According to r2SCAN+rVV10, MnAs2Se4 (C2/m) has a maximum local magnetic moment of 4.33 μ_B, a magnetization of 0.00 T and an energy by which FM order is favored over the best competing order of -16 meV per magnetic atom.
According to strained cells' stresses (r2SCAN+rVV10), Ga₄SiSb₂Te (I4̄2m) has a longitudinal elastic constant supplied to AMSET of 104 GPa.
At the r2SCAN meta-GGA level, MgZn4Se5 (P3m1) shows a lattice thermal conductivity along the most conductive direction at 300 K (BTE, r2SCAN) of 13.64 W m-1 K-1.
According to derived from AMSET without the carriers' screening of phonons (r2SCAN's bands fitted to HSE06's, with spin-orbit coupling), and from the phonons' Boltzmann equation (r2SCAN), Mg2SnSiP4 (I-4) has a peak p-type ZT at 900 K with the lattice thermal conductivity scaled from 300 K of 0.357.